Simulation summary

Q: What does RPBE//r²SCAN+rVV10 give for the reaction HCl(g) → Cl(surface) + 1/2 H2(g) on Cl/Ag(100) with 18.1 Cl atoms nm⁻² adsorbed on the originally clean surface (1.33 nm² cell) (remark: r2SCAN+rVV10 missed its lab check; a rebuilt layer, which a real surface needn't reach)?
A: The mean energy of reaction for building up this coverage from zero is -0.08 eV.